Simulation summary

When the (001) face of orthorhombic CoLaSr (Cmcm) (7.9 Å thick film) is calculated with PBEsol, the γ_surf is 0.61 J/m2.
When monoclinic Rh8Ir7CoTi8 (P2) is calculated with HSE06 (remark: doubtful: it includes the strain energy of another functional's geometry), the E_form is -0.80 eV/atom.
We ran r2SCAN on yttrium replacing scandium (next to 1 As, 3 P and 2 S) in triclinic Sc6As2P3S (P-1) (1/18 substitution) and found that its substitution energy is -0.25 eV.
We ran BLYP on tetragonal Cu2LaO4 (I4_1/a) (remark: doubtful: the run may have ended in a false, metastable or unconverged electronic or spin state) and found that its magnetization M is 0.00 μ_B/atom.